{"compound": "Zn2Ni4Ca3", "space_group": "C2/m", "method": "DFT-r2SCAN", "46 component of the elastic stiffness tensor in Voigt notation [GPa]": 8.8}
{"compound": "GaInZr4", "space_group": "P4/mcc", "method": "DFT-r2SCAN", "11 component of the elastic stiffness tensor in Voigt notation [GPa]": 145, "12 component of the elastic stiffness tensor in Voigt notation [GPa]": 83.9, "13 component of the elastic stiffness tensor in Voigt notation [GPa]": 79.1, "33 component of the elastic stiffness tensor in Voigt notation [GPa]": 185, "44 component of the elastic stiffness tensor in Voigt notation [GPa]": 72.1, "66 component of the elastic stiffness tensor in Voigt notation [GPa]": 48.9}
{"compound": "W2ErLiO8", "space_group": "P2/c", "method": "DFT-r2SCAN", "44 component of the elastic stiffness tensor in Voigt notation [GPa]": 27.6, "55 component of the elastic stiffness tensor in Voigt notation [GPa]": 42.7, "66 component of the elastic stiffness tensor in Voigt notation [GPa]": 59.0, "15 component of the elastic stiffness tensor in Voigt notation [GPa]": -7.0, "25 component of the elastic stiffness tensor in Voigt notation [GPa]": 34.7, "35 component of the elastic stiffness tensor in Voigt notation [GPa]": -0.7}
{"compound": "La4SbTe7", "space_group": "P-4m2", "method": "r²SCAN+rVV10", "11 component of the elastic stiffness tensor in Voigt notation [GPa]": 98.7, "12 component of the elastic stiffness tensor in Voigt notation [GPa]": 55.9, "13 component of the elastic stiffness tensor in Voigt notation [GPa]": 31.4, "33 component of the elastic stiffness tensor in Voigt notation [GPa]": 103, "44 component of the elastic stiffness tensor in Voigt notation [GPa]": 29.0, "66 component of the elastic stiffness tensor in Voigt notation [GPa]": 41.2}
{"compound": "Zr3Mn2Ga6", "space_group": "Pmmn", "method": "DFT-r2SCAN", "11 component of the elastic stiffness tensor in Voigt notation [GPa]": 192, "12 component of the elastic stiffness tensor in Voigt notation [GPa]": 44.8, "13 component of the elastic stiffness tensor in Voigt notation [GPa]": 53.0, "22 component of the elastic stiffness tensor in Voigt notation [GPa]": 200, "23 component of the elastic stiffness tensor in Voigt notation [GPa]": 63.3, "33 component of the elastic stiffness tensor in Voigt notation [GPa]": 217}
{"compound": "Cs2KMnF6", "space_group": "I4/mmm", "method": "r²SCAN+U", "11 component of the elastic stiffness tensor in Voigt notation [GPa]": 63.6, "12 component of the elastic stiffness tensor in Voigt notation [GPa]": 34.3, "13 component of the elastic stiffness tensor in Voigt notation [GPa]": 20.6, "33 component of the elastic stiffness tensor in Voigt notation [GPa]": 74.2, "44 component of the elastic stiffness tensor in Voigt notation [GPa]": 15.5, "66 component of the elastic stiffness tensor in Voigt notation [GPa]": 22.8}
{"compound": "La3Sb5O12", "space_group": "I-43m", "method": "DFT-r2SCAN", "11 component of the elastic stiffness tensor in Voigt notation [GPa]": 113, "12 component of the elastic stiffness tensor in Voigt notation [GPa]": 30.2, "44 component of the elastic stiffness tensor in Voigt notation [GPa]": 36.3}
{"compound": "Rh2BaSi9", "space_group": "C2/c", "method": "DFT-r2SCAN", "11 component of the elastic stiffness tensor in Voigt notation [GPa]": 224, "12 component of the elastic stiffness tensor in Voigt notation [GPa]": 64.7, "13 component of the elastic stiffness tensor in Voigt notation [GPa]": 69.8, "22 component of the elastic stiffness tensor in Voigt notation [GPa]": 220, "23 component of the elastic stiffness tensor in Voigt notation [GPa]": 61.2, "33 component of the elastic stiffness tensor in Voigt notation [GPa]": 239}
{"compound": "Zn2Au2AgCa", "space_group": "P-3m1", "method": "DFT-r2SCAN", "11 component of the elastic stiffness tensor in Voigt notation [GPa]": 147, "12 component of the elastic stiffness tensor in Voigt notation [GPa]": 82.9, "13 component of the elastic stiffness tensor in Voigt notation [GPa]": 49.5, "33 component of the elastic stiffness tensor in Voigt notation [GPa]": 70.7, "44 component of the elastic stiffness tensor in Voigt notation [GPa]": 28.3, "14 component of the elastic stiffness tensor in Voigt notation [GPa]": 2.7}
{"compound": "FePd6Bi", "space_group": "P4/mmm", "method": "DFT-r2SCAN", "11 component of the elastic stiffness tensor in Voigt notation [GPa]": 212, "12 component of the elastic stiffness tensor in Voigt notation [GPa]": 138, "13 component of the elastic stiffness tensor in Voigt notation [GPa]": 133, "33 component of the elastic stiffness tensor in Voigt notation [GPa]": 205, "44 component of the elastic stiffness tensor in Voigt notation [GPa]": 62.1, "66 component of the elastic stiffness tensor in Voigt notation [GPa]": 64.2}
{"compound": "Hf2CrAl3", "space_group": "P63/mmc", "method": "DFT-r2SCAN", "11 component of the elastic stiffness tensor in Voigt notation [GPa]": 246, "12 component of the elastic stiffness tensor in Voigt notation [GPa]": 57.2, "13 component of the elastic stiffness tensor in Voigt notation [GPa]": 64.0, "33 component of the elastic stiffness tensor in Voigt notation [GPa]": 248, "44 component of the elastic stiffness tensor in Voigt notation [GPa]": 106}
{"compound": "Ru5VZr4", "space_group": "P4/mmm", "method": "DFT-r2SCAN", "11 component of the elastic stiffness tensor in Voigt notation [GPa]": 350, "12 component of the elastic stiffness tensor in Voigt notation [GPa]": 117, "13 component of the elastic stiffness tensor in Voigt notation [GPa]": 122, "33 component of the elastic stiffness tensor in Voigt notation [GPa]": 366, "44 component of the elastic stiffness tensor in Voigt notation [GPa]": 70.9, "66 component of the elastic stiffness tensor in Voigt notation [GPa]": 67.6}